thermal ALD of Mo on Mo(110) using CpMo(CO)2(NO) followed by HCOOH, doses: 10 Pa for 2 s then 100 Pa for 10 s, with 5 s purges
functional: a mean-field microkinetic model on rev-vdW-DF2 (worse than guessing on published processes)
remark: this model missed its lab check; the model has no sink for the precursor's carbon, so any that stays limits growth; saturation is unsure, as dense layers rebuild the surface; no growth of Mo, with solid C favoured; that may be false, as this functional puts deposition too far uphill
net growth per cycle of molybdenum at a deposition temperature of 100 °C: 0.00 atoms/nm²
net growth per cycle of molybdenum at a deposition temperature of 200 °C: 0.00 atoms/nm²
net growth per cycle of molybdenum at a deposition temperature of 300 °C: 0.00 atoms/nm²
net growth per cycle of molybdenum at a deposition temperature of 400 °C: 0.00 atoms/nm²